Computed values

Calculations on Cl on one Mo site paired with F displaced from the center of a second, vacant Mo site in Mo (Im-3m) (108-site supercell, 2.41 Å apart, on lattice sites 2.73 Å apart, sharing no host neighbours, F beside 4 Mo) with PBEsol on rescaled r²SCAN geometries (remark: the same calculation in r2SCAN missed its lab check on indium's pairs in Cu and Ag; may include binding to the vacancy beside F; the interaction reaches far, so further shells and periodic images may matter) yield a binding energy (positive if they attract) of 1.551 eV.
Calculations on an In atom (bonded to 5 O and 1 H; to 6 O without the defect; 1.80 Å from the defect) at interstitial H (charge -1; as H on metal; nearest metals Zn at 1.7 Å, In at 1.8 Å, Ga at 2.8 Å, In at 3.3 Å and In at 3.4 Å) in amorphous In-Ga-Zn oxide (In:Ga:Zn = 4:1:1) with r²SCAN (remark: not checked against measurements; a learned potential made the glass; usually not the lowest form at this charge; without the cell's charged background, about 0.2 eV higher per unit of positive charge; with the core hole its sign may differ) yield an initial-state In 1s binding-energy shift (relative to its element's mean in the defect-free film) of 0.06 eV and an initial-state In 1s binding-energy shift (relative to the same atom without the defect) of 0.24 eV.
With RPBE, we obtain for CdTe (F-43m) (in tension along [211], other stresses relaxed) a true tensile stress (at 15% tensile strain) of 4.19 GPa, a true tensile stress (at 15.7% tensile strain) of 4.21 GPa, a true tensile stress (at 16.2% tensile strain) of 4.18 GPa, a true tensile stress (at 16.9% tensile strain) of 4.10 GPa and a true tensile stress (at 17.5% tensile strain) of 3.94 GPa.
Calculations on thermal ALD of Ru on Ru(0001) from Ru(hfac)2(CO)2, then O2, then CH3OH (doses: 10 Pa for 2 s then 100 Pa for 10 s then 100 Pa for 10 s, with 5 s purges, hfac: hexafluoroacetylacetonate) with a mean-field microkinetic model on rev-vdW-DF2 (worse than guessing on published processes) (remark: this model missed its lab check; the model has no sink for the precursor's carbon, so any that stays limits growth; no sign that the precursor is stable; rests on which adsorbates are assumed to crowd each other; the precursor may go on decomposing, so the real window may end far lower; the film may be impure; the window has gaps) yield a highest temperature of the ALD window (scanned from 50 to 400 °C) of 400 °C.
Calculations on a surface Ti atom (bonded to 10 Ti, and to Si of the adsorbate; 0.3 Å below the adsorbate-free surface's top heavy atom) beside the adsorbed product of the step SiH4 → SiH3* + H* on pristine Ti(0001) (coverage 0.84 per nm²) with RPBE ΔSCF on r²SCAN+rVV10 geometries (remark: its lab check passed, but had no case like this; the product may have lower forms) yield a core-level Ti 2p3/2 binding energy (from the Fermi level, calibrated to one measured line) of 453.38 eV and a core-level Ti 2p3/2 binding-energy shift (relative to the substrate's own line) of -0.35 eV.
With GGA-PBEsol, we obtain for the band of the symmetric N-C stretch of CH3 bonded to N (mixed with the rock of CH3 bonded to N; one mode per cell) at the reacting site after the step SiMe3(NMe2) → SiMe3* + NMe2* on bare Al(111) surface (1.1 nm² cell) (remark: the product may have lower forms) a mean length of the stretching bonds of 1.443 Å.
With HSE, we obtain for the Co_{Zn} defect in GaInO4Zn (R3m) (ordered model, charge +1, 4 unpaired electrons) (remark: its small supercell probably lowers the symmetry) a distance from Co to O (the nearest O) of 1.85 Å, a stretching force constant between Co and O (the nearest O) of 9.6 eV/Å², a distance from Co to O (the 2nd nearest O) of 1.89 Å, a stretching force constant between Co and O (the 2nd nearest O) of 6.2 eV/Å², a distance from Co to O (the 3rd nearest O) of 1.92 Å and a stretching force constant between Co and O (the 3rd nearest O) of 6.8 eV/Å².
Calculations on an ordered monolayer of the carboxylic acid C11H5F17O2 (R-COOH → RCOO* + ½ H2, R = 1H,1H,2H,2H-perfluorodecyl) on pristine Ni(111) (2.75 molecules per nm², 1 per cell) with r²SCAN+rVV10 on rev-vdW-DF2 geometries (remark: not checked against measurements) yield a reaction energy per molecule (from the uncoated surface and the gas, negative if favourable) of -1.79 eV and a work function of the uncoated surface of 5.01 eV.
Calculations on migration of the cobalt interstitial in zircon-type HfO4Si (path: the lowest for long-range travel along one line, charge 0) with HSE (remark: a rival form or path lies close; not checked against measurements) yield a migration volume (positive if pressure raises the barrier) of 0.4 Å³.
Calculations on the band of the bend of OH bonded to two Hf (the 3rd highest in wavenumber of 3 such; 4 modes per cell) on OH-terminated monoclinic HfO2(001) (7.6 bridging OH nm⁻²) (1.1 nm² cell) with r²SCAN+rVV10 (remark: such values missed their lab check in r2SCAN+rVV10; less sure, as it couples to atoms that were held) yield a harmonic wavenumber (intensity-weighted mean) of 629 cm-1.
With r²SCAN+rVV10, we obtain for the reaction B-O-H* + Ti(OMe)4 → B-O-Ti(OMe)3* + MeOH (next cycle's ligand exchange; following O-H* + BCl3 → O-BCl2* + HCl and then O-BCl2* + H2O → O-BCl(OH)* + HCl and then O-BCl(OH)* + H2O → O-B(OH)2* + HCl; the grafted B is bonded to one O of the surface) on α-cristobalite SiO2(101) with 4.9 single silanols per nm² (1.63 nm² cell) a length of the new Ti-O bond in the product of 1.83 Å.
With transition-state theory on RPBE//r²SCAN+rVV10, we obtain for the reaction OMe* → O* + CH3* (ligand's decomposition on a metal; following MeOH → OMe* + H) on bare Ir(111) surface (1.02 nm² cell) (remark: not checked against measurements) a log10 of the rate constant of crossing the barrier in s⁻¹ (from the start of the path, 100 °C) of -5.0, a log10 of the rate constant of crossing the barrier in s⁻¹ (from the start of the path, 200 °C) of -1.2, a log10 of the rate constant of crossing the barrier in s⁻¹ (from the start of the path, 300 °C) of 1.3 and a log10 of the rate constant of crossing the barrier in s⁻¹ (from the start of the path, 400 °C) of 3.1.
Calculations on aqueous [Sn(HSO4)(SO4)(OH)(H2O)3] (octahedral, singlet, ligand bound by 2 sulfuryl O, protonated at sulfuryl O; ligand, in any protonation state: sulfate) with B3LYP-D4/C-PCM with no outer waters yield a shortest bond length from Sn to the ligand's sulfuryl O of 2.051 Å, a longest bond length from Sn to the ligand's sulfuryl O of 2.098 Å, a bond length from Sn to hydroxide of 1.972 Å, a shortest bond length from Sn to water of 2.137 Å and a longest bond length from Sn to water of 2.166 Å.
Calculations on Y-Mo co-doped m-HfO2 (P21/c), 12.5 cat% Y and 6.25 cat% Mo (stress-free, one quasi-random Hf26Y4Mo2O64 cell) with r²SCAN+rVV10 (remark: not checked against measurements) yield a mean optical permittivity of 4.79.
Calculations on the transition structure for the gas-phase addition of Si(OCH3)3(CH2CH2CH3) to the NHSiH2NHSiH2 ring to form Si(OCH3)2(CH2CH2CH3)(NHSiH2NHSiH2OCH3) (singlet path, step 1 of 2; second reactant: a molecular model of a silazane ring of two Si; surface modeled: silicon nitride) with ωB97X-D3(BJ) yield a Si-O distance (bond that the reaction forms) of 2.07 Å and a Si-O Mayer bond order (bond that the reaction forms) of 0.37.
With r²SCAN, we obtain for the Y_{Nb} defect in Nb (Im-3m) a Bader charge of Y of 1.14 e, a magnetic moment of Y of 0 μB, a relaxation volume of 9.5 Å³ and a shortest Y-Nb distance of 3.00 Å.
Calculations on the reaction Al(CH3CH(CH2)CH3)(iPr-amd)* → Al(iPr-amd)* + CH3CH(CH2)CH3* on Al/Cu-terminated η2-CuAl(001) (axes b < c < a) (iPr-amd: N,N'-diisopropylacetamidinate) with harmonic transition-state theory on RPBE//rev-vdW-DF2 yield a log10 of the forward rate constant in s⁻¹ (200 °C) of 13.0, a log10 of the forward rate constant in s⁻¹ (300 °C) of 13.1, a log10 of the forward rate constant in s⁻¹ (400 °C) of 13.1 and a log10 of the backward rate constant in s⁻¹ (300 °C, per site at unit coverages) of 10.7.
With HSE, we obtain for a regular Si atom (as a self-trapping site) near the interface of SiO2 on Si(110) (4.4 Å into the amorphous SiO2 from interface 1, at a site bonded to 4 O, Fermi level at the VBM of Si) (remark: one site in one model; not checked against measurements) a formation energy from the neutral site as built (charge 0) of 0.00 eV.
With r²SCAN, we obtain for Mo on Si's site in Ti3SiC2 (P63/mmc) a Bader charge of Mo of -0.55 e, a magnetic moment of Mo of 0.03 μB, a relaxation volume of 4.9 Å³, a shortest Mo-Ti distance of 2.74 Å and a shortest Mo-Si distance of 2.83 Å.
With r²SCAN, we obtain for Ge migration by the vacancy mechanism in V2AlC (P63/mmc) (on Al's site, paired with a vacancy of Al) a magnetic moment of Ge (in the lowest state) of 0 μB, a relaxation volume (in the lowest state) of -2.5 Å³, a shortest Ge-V distance (in the lowest state) of 2.64 Å and a shortest Ge-Al distance (in the lowest state) of 2.83 Å.
Calculations on InAs (F-43m) (under a constant hydrostatic pressure of 4 GPa, in tension along [100], other stresses relaxed, stress and strain counted from the hydrostatic state) with GGA-PBEsol yield a true tensile stress (at 1% tensile strain) of 0.48 GPa, a true tensile stress (at 2.5% tensile strain) of 1.22 GPa, a true tensile stress (at 5% tensile strain) of 2.62 GPa, a true tensile stress (at 7.5% tensile strain) of 4.13 GPa, a true tensile stress (at 10% tensile strain) of 5.77 GPa and a true tensile stress (at 12.5% tensile strain) of 7.46 GPa.
With r²SCAN+rVV10, we obtain for a polar o-phase (Pca21) ZrO2 (111) film with 5 layers of metal ions and vacuum on both sides (polar axis c, with 4 H2O taken up on each face per 46 Å² cell) (remark: not checked against measurements; includes the effect of the field from its faces' net charge) an excess stress per face along the cell's 7.17 Å edge (positive if tensile) of -0.72 N/m and an excess stress per face perpendicular to the cell's 7.17 Å edge (positive if tensile) of -0.09 N/m.
With HSE, we obtain for Sn on In's site next to a vacancy of In in bixbyite In2O3 (Ia-3) (on the In site with 6 O neighbours at a mean 2.18 Å and the In site with 6 O neighbours at a mean 2.19 Å, net spin 1 μB at charge -1 and 0 μB at charge -2, in a metastable form at charge -2) (remark: one charge is never the lowest (negative U)) a transition level above valence band (-1/-2) of 1.60 eV and a transition level below conduction band (-1/-2) of 1.01 eV.
Calculations on a Ti atom (bonded to 6 N at 1.98 to 2.37 Å; bonded to the added N; in the electrode's outer plane) at N on O's site (1.9 Å into the amorphous SiO2 from the electrode's outer plane) in a stack of TiN(001)/a-SiO2/TiN(001) (+1.7 O/nm²) with PBEsol ΔSCF on r²SCAN geometries (remark: atoms' shifts narrowly missed their lab check; one small model of the interface) yield a core-level Ti 2p3/2 binding energy (from the Fermi level, calibrated to one measured line) of 455.69 eV, a core-level Ti 2p binding-energy shift (relative to the mean line inside the electrode without the defect) of 0.14 eV, an initial-state part of the Ti 2p shift (relative to the mean line inside the electrode without the defect) of 0.05 eV and a final-state (screening) part of the Ti 2p shift (relative to the mean line inside the electrode without the defect) of 0.09 eV.
Calculations on H in-diffusion at Co/Si-terminated CoSi(100) (1.3 H atoms/nm², from its most stable site up to 2.15 Å deep to that 2.15 to 4.3 Å deep) with r²SCAN+rVV10 on rescaled rev-vdW-DF2 geometries (remark: not checked against measurements; the slab may have a lower magnetic state; not the effective barrier, as the route passes a lower minimum that would trap the atom) yield an energy of the saddle point relative to the starting site (without zero-point energy) of 0.52 eV.
Calculations on gallium-doped Hf0.75Zr0.25O2 in the polar Pca2_1 phase, Ga on 12.5% of cation sites with compensating V_O on 3.12% of O sites (stress-free, one quasi-random Hf21Zr7Ga4O62 cell) with r²SCAN+rVV10 (remark: not checked against measurements) yield a lattice constant a of 5.243 Å, a lattice constant b of 5.007 Å and a lattice constant c of 5.051 Å.
With r²SCAN on HSE06 geometries, we obtain for H_{i}-As_{N} in hexagonal GaN (charge 0, spin 1/2, about Cs symmetry, nucleus: N with 4 Ga at 1.90 to 1.96 Å, 1.96 Å from the atom with the most spin, mean of 2 alike) (remark: this charge is never the stable one; the sign means little, as η is near 1) a quadrupole coupling eQVzz/h of ¹⁴N of 0.85 MHz.
With RPBE on r²SCAN geometries, we obtain for cobalt diffusing by the vacancy mechanism in AlRh (Pm-3m) (on Rh's site, paired with a vacancy of Rh) a magnetic moment of Co (at the transition state) of 0 μB.
With r²SCAN molecular dynamics, we obtain for one impact of a neutral 25 eV Br atom on β-Si3N4(0001), bare and reconstructed (incident along the normal, on a line that passes 1.78 Å from N 0.8 Å below the top and 0.46 Å from Si 1.9 Å below the top, slab at 0 K, depths below the host's highest atom, negative above it) (remark: one trajectory, not a mean) a gain in potential energy (at 1.2 fs) of -0.28 eV, a gain in potential energy (at 9.2 fs) of -0.53 eV, a gain in potential energy (at 17.2 fs) of -0.70 eV, a gain in potential energy (at 25.2 fs) of 0.70 eV, a gain in potential energy (at 34.8 fs) of 8.01 eV and a gain in potential energy (at 37.4 fs) of 10.30 eV.
With rev-vdW-DF2, we obtain for an ordered monolayer of the carboxylic acid C12H25NO2 (R-COOH → RCOO* + H*, R = 11-aminoundecyl, H* on a surface anion) on bare SnO2(110) in the rutile structure (4.66 molecules per nm², 2 per cell) (remark: sensitive to the slab's thickness; not every molecule is bonded to the surface; protons moved, so the layer isn't quite the equation's product) a number of gauche bonds in the tails of 0 per cell, a mean number of bonds to the surface of 1 per molecule and a mean bond length from the molecule's O to the surface's Sn of 2.17 Å.
With PBEsol on HSE06 geometries, we obtain for interstitial H (charge -1; 1.7 Å into the 4H-SiC from the interface; nearest its centre are H at 0.0 Å, C at 1.1 Å and Si at 2.0 Å) in a stack of SiO2 on 4H-SiC(1-100) (remark: atoms' shifts narrowly missed their lab check; one small model of the interface) an initial-state C 1s binding-energy shift caused by the defect (one atom 1.1 Å from the defect's centre) of -2.29 eV, an initial-state Si 2p binding-energy shift caused by the defect (one atom 2.0 Å from the defect's centre) of -0.62 eV, an initial-state C 1s binding-energy shift caused by the defect (one atom 2.1 Å from the defect's centre) of -0.62 eV, an initial-state Si 2p binding-energy shift caused by the defect (one atom 2.1 Å from the defect's centre) of -0.53 eV, an initial-state Si 2p binding-energy shift caused by the defect (one atom 2.2 Å from the defect's centre, the lower in value of 2 sorts there) of -0.60 eV and an initial-state Si 2p binding-energy shift caused by the defect (one atom 2.2 Å from the defect's centre, the higher in value of 2 sorts there) of -0.34 eV.
Calculations on H2SO5 oxidation of the Ge–Ge linkage of GeH(GeH3)(OH)-GeH3 (a molecular model of germanium) in water (3 further explicit waters, etchant at 1 mol/L, its parts already together, multistep oxidation) with ωB97M-V/SMD//B3LYP-D4 (remark: this method missed its lab check; no saddle was found, so a constrained structure stands in for it) yield a Gibbs energy of the first transition state relative to the separated reactants (Ge-O forms, 25 °C) of 20.8 kJ/mol.